Computed values

When TiSi (Pnma, no. 62) (off-stoichiometric, +0.2 at.% Ti) is calculated with PBEsol + transition-state theory with r2SCAN vibrations (remark: the same calculation in r2SCAN missed its lab check on diffusion in compounds; leaves out a mechanism that could be faster; a lower path may exist), the Arrhenius activation energy at 300 °C of the net-transport (not tracer) diffusivity of Ti (along c) is 2.93 eV, the log10 of the net-transport (not tracer) diffusivity of Ti in cm²/s at 100 °C (along c) is -44.1, the log10 of the net-transport (not tracer) diffusivity of Ti in cm²/s at 300 °C (along c) is -30.2 and the log10 of the net-transport (not tracer) diffusivity of Ti in cm²/s at 400 °C (along c) is -26.4.
We ran PBEsol + transition-state theory with r2SCAN vibrations on TiSi2 (Fddd, no. 70) (Si-rich by 0.2 at.%, a < b < c) (remark: the same calculation in r2SCAN missed its lab check on diffusion in compounds; leaves out a mechanism that could be faster; a lower path may exist) and found that its Arrhenius activation energy at 300 °C of the net-transport (not tracer) diffusivity of Ti (along c) is 4.48 eV, its log10 of the net-transport (not tracer) diffusivity of Ti in cm²/s at 100 °C (along c) is -62.5, its log10 of the net-transport (not tracer) diffusivity of Ti in cm²/s at 300 °C (along c) is -41.4 and its log10 of the net-transport (not tracer) diffusivity of Ti in cm²/s at 400 °C (along c) is -35.6.
When TiAl3 (I4/mmm, no. 139) (Ti-rich by 0.2 at.%, D0_22 phase) is calculated with RPBE + transition-state theory with r2SCAN vibrations (remark: the same calculation in r2SCAN missed its lab check on diffusion in compounds), the Arrhenius activation energy at 300 °C of the net-transport (not tracer) diffusivity of Ti (in the basal plane) is 2.79 eV, the log10 of the net-transport (not tracer) diffusivity of Ti in cm²/s at 100 °C (in the basal plane) is -41.0, the log10 of the net-transport (not tracer) diffusivity of Ti in cm²/s at 300 °C (in the basal plane) is -27.8 and the log10 of the net-transport (not tracer) diffusivity of Ti in cm²/s at 400 °C (in the basal plane) is -24.2.
We ran r2SCAN + transition-state theory with r2SCAN vibrations on Al2Ti (Cmmm) (stoichiometric crystal, with the a axis shorter than b) (remark: this method missed its lab check on diffusion in compounds; uses lower magnetic states in which it wasn't relaxed; a lower path may exist) and found that its Arrhenius activation energy at 300 °C of the net-transport (not tracer) diffusivity of Ti (along b) is 3.88 eV, its log10 of the net-transport (not tracer) diffusivity of Ti in cm²/s at 100 °C (along b) is -52.8, its log10 of the net-transport (not tracer) diffusivity of Ti in cm²/s at 300 °C (along b) is -34.6, its log10 of the net-transport (not tracer) diffusivity of Ti in cm²/s at 400 °C (along b) is -29.5, its prefactor of the net-transport (not tracer) diffusivity of Ti (along b) is 0.4 cm²/s and its activation volume of the net-transport (not tracer) diffusivity of Ti (along b) is 0.96 atomic volumes.